Computed values

formula  theory  remark  result
amorphous Ge–Si–Te (32 at.% Ge, 29 at.% Si and 39 at.% Te)  r²SCAN+rVV10  a learned potential made the glass  harmonic heat capacity (100 K) 0.192 J/(g K); harmonic heat capacity (150 K) 0.235 J/(g K); harmonic heat capacity (200 K) 0.259 J/(g K); harmonic heat capacity (250 K) 0.274 J/(g K); harmonic heat capacity (300 K) 0.283 J/(g K); harmonic heat capacity (400 K) 0.293 J/(g K)
amorphous Si60B21Al19 oxide  r²SCAN+rVV10  a learned potential made the glass; the cells have voids  harmonic heat capacity (100 K) 0.273 J/(g K); harmonic heat capacity (150 K) 0.429 J/(g K); harmonic heat capacity (200 K) 0.562 J/(g K); harmonic heat capacity (250 K) 0.674 J/(g K); harmonic heat capacity (300 K) 0.770 J/(g K); harmonic heat capacity (400 K) 0.916 J/(g K)
amorphous In–Si–As–Se (14 at.% In, 19 at.% Si, 7 at.% As and 60 at.% Se)  r²SCAN+rVV10  a learned potential made the glass  harmonic heat capacity (500 K) 0.326 J/(g K); harmonic heat capacity (600 K) 0.329 J/(g K)
amorphous P–Te–Se (5 at.% P, 25 at.% Te and 70 at.% Se)  r²SCAN+rVV10  a learned potential made the glass  harmonic heat capacity (100 K) 0.210 J/(g K); harmonic heat capacity (150 K) 0.241 J/(g K); harmonic heat capacity (200 K) 0.256 J/(g K); harmonic heat capacity (250 K) 0.264 J/(g K); harmonic heat capacity (300 K) 0.269 J/(g K); harmonic heat capacity (400 K) 0.274 J/(g K)
amorphous indium tin oxide (In0.65Sn0.35O1.675)  r²SCAN+rVV10  a learned potential made the glass  harmonic heat capacity (500 K) 0.422 J/(g K); harmonic heat capacity (600 K) 0.435 J/(g K)
amorphous Ti–Ta–W–B (30 at.% Ti, 23 at.% Ta, 15 at.% W and 32 at.% B)  DFT (r2SCAN)  a learned potential made the glass  harmonic heat capacity (100 K) 0.126 J/(g K); harmonic heat capacity (150 K) 0.171 J/(g K); harmonic heat capacity (200 K) 0.202 J/(g K); harmonic heat capacity (250 K) 0.223 J/(g K); harmonic heat capacity (300 K) 0.237 J/(g K); harmonic heat capacity (400 K) 0.255 J/(g K)
amorphous Ge–Sb–Te–Se (7 at.% Ge, 54 at.% Sb, 25 at.% Te and 14 at.% Se)  r²SCAN+rVV10  a learned potential made the glass  harmonic heat capacity (500 K) 0.217 J/(g K); harmonic heat capacity (600 K) 0.218 J/(g K)
amorphous AlTiSrOx (Al:Ti:Sr = 65:19:16)  r²SCAN+rVV10  a learned potential made the glass  harmonic heat capacity (100 K) 0.234 J/(g K); harmonic heat capacity (150 K) 0.375 J/(g K); harmonic heat capacity (200 K) 0.493 J/(g K); harmonic heat capacity (250 K) 0.588 J/(g K); harmonic heat capacity (300 K) 0.663 J/(g K); harmonic heat capacity (400 K) 0.764 J/(g K)
amorphous As–Se (48 at.% As and 52 at.% Se)  r²SCAN+rVV10  a learned potential made the glass  harmonic heat capacity (100 K) 0.225 J/(g K); harmonic heat capacity (150 K) 0.269 J/(g K); harmonic heat capacity (200 K) 0.290 J/(g K); harmonic heat capacity (250 K) 0.301 J/(g K); harmonic heat capacity (300 K) 0.308 J/(g K); harmonic heat capacity (400 K) 0.315 J/(g K)
amorphous Co68B32  DFT (r2SCAN)  a learned potential made the glass  harmonic heat capacity (100 K) 0.216 J/(g K); harmonic heat capacity (150 K) 0.320 J/(g K); harmonic heat capacity (200 K) 0.390 J/(g K); harmonic heat capacity (250 K) 0.437 J/(g K); harmonic heat capacity (300 K) 0.469 J/(g K); harmonic heat capacity (400 K) 0.508 J/(g K)
amorphous Fe–Co–Zr–B (45 at.% Fe, 35 at.% Co, 5 at.% Zr and 15 at.% B)  DFT (r2SCAN)  a learned potential made the glass  harmonic heat capacity (500 K) 0.457 J/(g K); harmonic heat capacity (600 K) 0.463 J/(g K)
amorphous SiPAlOx (Si:P:Al = 69:21:10)  r²SCAN+rVV10  a learned potential made the glass  harmonic heat capacity (100 K) 0.266 J/(g K); harmonic heat capacity (150 K) 0.415 J/(g K); harmonic heat capacity (200 K) 0.541 J/(g K); harmonic heat capacity (250 K) 0.647 J/(g K); harmonic heat capacity (300 K) 0.736 J/(g K); harmonic heat capacity (400 K) 0.872 J/(g K)
amorphous InMgAlOx (In:Mg:Al = 57:30:13)  r²SCAN+rVV10  a learned potential made the glass  harmonic heat capacity (100 K) 0.183 J/(g K); harmonic heat capacity (150 K) 0.281 J/(g K); harmonic heat capacity (200 K) 0.358 J/(g K); harmonic heat capacity (250 K) 0.415 J/(g K); harmonic heat capacity (300 K) 0.456 J/(g K); harmonic heat capacity (400 K) 0.508 J/(g K)
amorphous TaHfYOx (Ta:Hf:Y = 68:18:14)  r²SCAN+rVV10  a learned potential made the glass  harmonic heat capacity (100 K) 0.131 J/(g K); harmonic heat capacity (150 K) 0.191 J/(g K); harmonic heat capacity (200 K) 0.237 J/(g K); harmonic heat capacity (250 K) 0.272 J/(g K); harmonic heat capacity (300 K) 0.299 J/(g K); harmonic heat capacity (400 K) 0.333 J/(g K)
amorphous Fe–Co–P (78 at.% Fe, 12 at.% Co and 10 at.% P)  DFT (r2SCAN)  a learned potential made the glass; some cells are partly ordered  harmonic heat capacity (500 K) 0.449 J/(g K); harmonic heat capacity (600 K) 0.453 J/(g K)
amorphous Si0.581N0.419:H (26 at.% H, 2.495 g/cm3)  r²SCAN+rVV10  a learned potential made the glass  harmonic heat capacity (100 K) 0.224 J/(g K); harmonic heat capacity (150 K) 0.392 J/(g K); harmonic heat capacity (200 K) 0.545 J/(g K); harmonic heat capacity (250 K) 0.679 J/(g K); harmonic heat capacity (300 K) 0.793 J/(g K); harmonic heat capacity (400 K) 0.966 J/(g K)
amorphous (In0.55Ga0.45)2O3  r²SCAN+rVV10  a learned potential made the glass  harmonic heat capacity (500 K) 0.474 J/(g K); harmonic heat capacity (600 K) 0.488 J/(g K)
amorphous AlHfSiYOx (Al:Hf:Si:Y = 54:26:12:8)  r²SCAN+rVV10  a learned potential made the glass  harmonic heat capacity (500 K) 0.578 J/(g K); harmonic heat capacity (600 K) 0.605 J/(g K)
amorphous Sb–Te–Se (41 at.% Sb, 31 at.% Te and 28 at.% Se)  r²SCAN+rVV10  a learned potential made the glass  harmonic heat capacity (500 K) 0.221 J/(g K); harmonic heat capacity (600 K) 0.222 J/(g K)
amorphous SiC (atomic ratio Si:C = 14:86, 2.737 g/cm3)  r²SCAN+rVV10  a learned potential made the glass  harmonic heat capacity (100 K) 0.138 J/(g K); harmonic heat capacity (150 K) 0.288 J/(g K); harmonic heat capacity (200 K) 0.446 J/(g K); harmonic heat capacity (250 K) 0.597 J/(g K); harmonic heat capacity (300 K) 0.736 J/(g K); harmonic heat capacity (400 K) 0.967 J/(g K)
amorphous ZnGaInAlOx (Zn:Ga:In:Al = 33:30:23:14)  r²SCAN+rVV10  a learned potential made the glass  harmonic heat capacity (100 K) 0.208 J/(g K); harmonic heat capacity (150 K) 0.301 J/(g K); harmonic heat capacity (200 K) 0.374 J/(g K); harmonic heat capacity (250 K) 0.429 J/(g K); harmonic heat capacity (300 K) 0.470 J/(g K); harmonic heat capacity (400 K) 0.523 J/(g K)
amorphous ZrAlO (atomic ratio Zr:Al:O = 18.2:18.2:63.6)  r²SCAN+rVV10  a learned potential made the glass  harmonic heat capacity (100 K) 0.186 J/(g K); harmonic heat capacity (150 K) 0.309 J/(g K); harmonic heat capacity (200 K) 0.412 J/(g K); harmonic heat capacity (250 K) 0.493 J/(g K); harmonic heat capacity (300 K) 0.554 J/(g K); harmonic heat capacity (400 K) 0.634 J/(g K)
amorphous Al57Si20B16Sr7 oxide  r²SCAN+rVV10  a learned potential made the glass  harmonic heat capacity (100 K) 0.250 J/(g K); harmonic heat capacity (150 K) 0.402 J/(g K); harmonic heat capacity (200 K) 0.535 J/(g K); harmonic heat capacity (250 K) 0.645 J/(g K); harmonic heat capacity (300 K) 0.736 J/(g K); harmonic heat capacity (400 K) 0.868 J/(g K)
amorphous HfTaZrOx (Hf:Ta:Zr = 57:37:6)  r²SCAN+rVV10  a learned potential made the glass  harmonic heat capacity (500 K) 0.336 J/(g K); harmonic heat capacity (600 K) 0.348 J/(g K)